Computed values

DFT-r2SCAN run on an N vacancy near the interface of SiO2 on Si3N4 (model 2), 0.0 Å into the amorphous Si3N4 from interface 1 (remark: one site in one model; one charge is only metastable; the glass itself may hold the carrier; the defect moves or rebonds away from this site; its rebonding leaves an atom further out short of a bond; the same calculation in HSE06 missed its lab check) finished: +2/+1 trap level above the valence band edge of amorphous Si₃N₄ = -0.38 eV